Simulation summary

compound & space group & system & theory & remark & WF [eV] \\
\hline
intermetallic CoIn2 (100) surface & Fddd, No. 70 & film thickness 7.7 Å & PBEsol & - & 4.1 \\
Mn2CoAl2B2 (manganese cobalt aluminum boride) & Cmmm, No. 65 & (100)-oriented surface, film thickness 5.7 Å & r²SCAN & doubtful: the cells may differ in a second way, such as a distortion that only some of them made, so their differences needn't come from the stated change & 4.2 \\
ZrFeSb (zirconium iron antimonide) & P63mc, No. 186 & (10-10)-oriented surface, film thickness 11.2 Å & GAM & - & 4.0 \\
FeB-type zirconium monogermanide (001) surface & - & film thickness 8.1 Å & PBEsol & - & 3.8 \\
Sn4SbAs2 (101) surface & I-42m, No. 121 & film thickness 5.2 Å & LDA & - & 4.5 \\
intermetallic SrMgAg & - & (100)-oriented slab, ~8 Å thick, indexed on the ordered crystal's axes, outermost Ag replaced by Pt & LDA & - & 3.5 \\
InSbTe3 & P2/m, No. 10 & two-dimensional structure, 2-layer stack & r2SCAN+D3(BJ) & - & 5.2 \\
intermetallic YIr4Ga6 (001) surface & I-42m, No. 121 & film thickness 13.8 Å & rev-vdW-DF2 & - & 4.7 \\
intermetallic SrMgAg2Zn2 (11-20) surface & P-3m1, No. 164 & film thickness 9.0 Å & PBEsol & - & 3.7 \\
intermetallic PdCu8 & - & (100)-oriented slab, thickness ≈ 12 Å, indexed as {110} in the underlying cubic cell & HSE06 & doubtful & 4.3 \\
Nb4SbSe8 (001) surface & F-43m, No. 216 & film thickness 15.8 Å & HISS & - & 5.0 \\
Fe3Co2Pt4Ni & Pmm2 & (110) surface, 6.4 Å film & PBEsol & - & 5.2 \\
Nb2W2Mo & Fmm2 & (110) surface, 7.8 Å film & r²SCAN & - & 4.0 \\
Ag2Cu2In & R-3m & (10-11) surface, 10.0 Å film & HSE06 & - & 4.0 \\
intermetallic Y2ScAu (010) surface & Imm2, No. 44 & film thickness 12.7 Å & r²SCAN & - & 3.4 \\
intermetallic Ti6MoCo5 (001) surface & Immm, No. 71 & film thickness 6.3 Å & PBEsol & - & 4.3 \\
ScTi2N2 & Immm & (100) surface, 9.3 Å film & vdW-DF2 & - & 3.6 \\
intermetallic Mg2PtSn (0001) surface & P63/mmc, No. 194 & film thickness 16.9 Å & PBEsol & - & 2.7 \\
SnGe8C (11-20) surface & R3m, No. 160 & film thickness 3.9 Å & SOGGA & - & 4.4 \\
intermetallic TaGa2Al & - & (100)-oriented slab, approximately 11 Å in thickness, {110}-oriented in the parent tetragonal frame, cadmium in place of the outermost aluminum & HISS & - & 4.0 \\
CoCu2Al8 & C2/m & (001) surface, 5.0 Å film & HSE06 & - & 4.1 \\
intermetallic TiPt5 & - & (100)-oriented slab, t ≈ 10 Å, outermost Pt atoms replaced with Cu & r²SCAN & - & 4.0 \\
ThN & - & (001) film, about 13 Å thick, with Zr for the outermost Th & HSE06 & - & 2.6 \\
intermetallic Ta2PtAl3 (10-10) surface & P63/mmc, No. 194 & film thickness 4.5 Å & r²SCAN & - & 4.3 \\
Hf5MnSb2 (hafnium manganese antimonide) & I4/mcm, No. 140 & (101)-oriented surface, film thickness 9.8 Å & r²SCAN & doubtful & 3.7 \\
IrCo2Cu2Al5 & C2/m & (010) surface, 6.0 Å film & HSE06 & - & 4.6 \\
intermetallic MgZrRh (001) surface & Pnma, No. 62 & film thickness 16.3 Å & r2SCAN+rVV10 & - & 3.5 \\
Hf2NbGa & - & (110) film, about 7 Å thick, with Zn for the outermost Ga & LDA & - & 4.5 \\
rock-salt thorium monocarbide (001) surface & Fm-3m, No. 225 & film thickness 7.9 Å & rMS-RPBEl & - & 2.6 \\
L12 MnNi3 (311) surface & Pm-3m, No. 221 & film thickness 4.2 Å & HISS & - & 4.1 \\
NbWMo2C2 (niobium tungsten molybdenum carbide) & P21, No. 4 & (001)-oriented surface, film thickness 12.1 Å & PBEsol & - & 4.0 \\
intermetallic Mg2LaAu4Zn (10-10) surface & R-3m, No. 166 & film thickness 3.9 Å & r2SCAN+D3(BJ) & - & 3.1 \\